Simulation summary

1T-CrTe2 in P-3m1, neutral Cr monovacancy (VCr), 27 atoms per supercell by r2SCAN → DOS within ~0.4 eV of E_F 0.518 states/eV per atom, spin polarization around the Fermi energy 17.10 %, total magnetic moment per cell 18.97 Bohr magnetons, largest local magnetic moment (spin contribution) 3.069 Bohr magnetons
Ga6Al2P4SbAs3 in Cm by r2SCAN → hole conductivity effective mass (directional harmonic mean) 0.217 m_0, formation energy referenced to the Pm phases of Ga3AlP2Sb2 and Ga3AlP2As2 12.64 meV per atom
Hf10Ga6N in P-31m by PBEsol → ΔH_f -0.70 eV/atom
HfZr3NbN5 in I4mm, neutral Hf monovacancy (VHf), 50-atom host supercell, chemical potentials taken from the elemental phases by HSE06 (remark: doubtful: it includes the strain energy of another functional's geometry) → E_f 2.13 eV
WMoS3Te in Cm, sheet, 2 layers by rev-vdW-DF2 → cleavage energy E_cl 0.43 J/m2
ScTiPt in P-62m by SevenNet-l3i5 (machine-learned potential) → ΔH_f -0.88 eV/atom
TiMoC2 in R-3m, Nb replacing Mo (NbMo), 1 of 7 replaced by PBEsol → DOS within ~0.4 eV of E_F 0.345 states/eV per atom
HfZr2NbS8 in C2/m by rev-vdW-DF2 → volume per atom 21.3 Å^3/atom